1. amorphous Ta2O5 with 4.7 OH per nm², reaction O-H* + MoO2Br2 → O-MoO2Br* + HBr, 1.27 nm² cell, gas at 10 Pa: transition-state theory on HSE06-D3(BJ)//r2SCAN+rVV10 (remark: r2SCAN+rVV10 missed its lab check on sticking probabilities; a lower path may exist; includes a surface proton's move; one patch of a glass that a learned potential made; the slab has a lower form; with estimated vibrations) Arrhenius activation energy of the reaction from the adsorbed state at 250 °C 0.62 eV, log10 k_fwd (k_fwd in s⁻¹, adsorbed reactant) at 250 °C 7.5
2. gas-phase dissociative ionization e⁻ + Si(iPr)F2 → Si(iPr)F + F⁺ + 2 e⁻: CCSD(T)//ωB97X-D3(BJ) (remark: not checked against measurements) thermochemical reaction threshold ΔE(0 K) 22.54 eV
3. hydroxylated bixbyite Y2O3(111), with 3.1 bridging OH per nm², after replacing 3.1 OH per nm² by Cl, reaction OH(surface) + HCl(g) → Cl(surface) + H2O(g), 1.94 nm² cell: RPA@PBEsol//r2SCAN+rVV10 (remark: not checked against measurements) average ΔE of reaction over the coverage range from zero to the present coverage -0.70 eV
4. gaseous TaI2, name: tantalum diiodide: ωB97M-V//ωB97X-D3(BJ) (remark: the doublet is spin-contaminated, so the true gap may differ much; a ground state's spin is unsure) electronic energy of the S = 1/2 state relative to the S = 3/2 state 0.05 eV
5. γ′-Cu₃Al, (001) top surface, current along [100], single crystal with fully diffuse surfaces, with the a axis shorter than b: r2SCAN + a Boltzmann size-effect model (remark: not checked against measurements; its bulk resistivity comes from a calculation that missed its lab check) film resistivity ρ at t = 5 nm, T = 295 K 9.20 μΩ-cm, film resistivity ρ at t = 10 nm, T = 295 K 6.64 μΩ-cm, film resistivity ρ at t = 20 nm, T = 295 K 5.13 μΩ-cm
6. Si(100)-(2×1), with one H on each dimer atom, reaction [C4H9O3P]H* + HfCl4 → [C4H9O3P]HfCl3* + HCl at a full inhibitor layer of butylphosphonic acid (bound by BuPO3H2 + H* → PC4H10O3* + H2; 5.1 per nm²), 1.18 nm² cell: rev-vdW-DF2//r2SCAN+rVV10 (remark: not checked against measurements; a chelated product may be lower) ΔE_rxn (separated reactants → separated products) 2.16 eV
7. the reaction Ir(acac)(CO)2(g) → Ir(s) + 3/2 C2H4(g) + 4 CO(g) + 1/2 H2(g), acac: acetylacetonate: ωB97M-V with measured sublimation enthalpies (remark: this method missed its lab check) enthalpy change of the reaction at 298 K 3.09 eV
8. SiMe3(NMe2) adsorbed on Si0.5Ge0.5(100)-(2×1), with one Cl on each dimer atom, coverage 0.82 per nm², intact: RPBE-D3//r2SCAN+rVV10 (remark: not checked against measurements; one random arrangement of the alloy) E_ads (negative for stable adsorption) -0.45 eV
9. Ge-doped ZrO₂ in the polar Pca2₁ phase, 12.5% of cation sites, with the dopants aggregated on neighbouring sites, stress-free, Zr28Ge4O64 cell, uniform polarization reversal with oxygen crossing the cation planes, through Pbcm: r2SCAN+rVV10 anion switching displacement relative to the cations (mean) 0.861 angstrom, path-averaged effective charge of an anion -2.04 e
10. tetragonal molybdenum digermanide: PBEsol + Boltzmann transport with electron-phonon scattering (remark: the same calculation in r2SCAN missed its lab check) a-axis phonon-limited resistivity at 295 K 46.9 μΩ-cm, electrical resistivity due to phonon scattering at 295 K, current along c 20.1 μΩ-cm, phonon-limited ρ (295 K, from direction-averaged σ) 32.5 μΩ-cm, phonon-limited electron mean free path at 295 K, calculated as ρλ divided by the phonon-limited resistivity 10.6 nm
11. fcc Al(111)/CsCl-type RuAl(110) interface, listed from the bottom up, matched at 13:7 surface cells, strained by up to 1.2%, close-packed rows parallel: PBEsol + Landauer transport (remark: the same calculation in r2SCAN missed its lab check on sharp joins of pure metals; an idealized interface) area-specific resistance 1.28 fΩ m², R̄ (incident from bottom Al) 66.1 %, mean R for electrons entering the interface from the upper RuAl 63.0 %, areal Landauer conductance 0.5048 ×10¹⁵ S/m²
12. S-adsorbed Mo(100) (θ = 15.2 S/nm², initially adsorbate-free surface), 0.79 nm² cell: r2SCAN+rVV10 (remark: a rebuilt layer, which a real surface needn't reach; from a provisional projection; r2SCAN+rVV10's magnetism here may be an artefact) initial-state average ICOHP of the back bonds to Mo left unbroken, for surface Mo that gains 3 added S neighbours -2.12 eV, final-state average ICOHP of the unbroken back bonds to Mo of surface Mo atoms having 3 added S neighbours -1.32 eV